V$_{4}$CuAs (space group P4/mcc, no. 124) by DFT-PBE => a-axis length 5.736 angstrom, c lattice constant 5.032 angstrom
MnOF (space group Pnma, no. 62), -0.5% biaxial strain parallel to (100) by rev-vdW-DF2 => a-axis length 11.38 angstrom, b lattice parameter 3.700 angstrom, c lattice constant 3.221 angstrom, crystallographic density D$_{x}$ 4.404 g/cc, mean NN distance 1.898 angstrom, shortest Mn–X distance (X in the first shell) 1.892 angstrom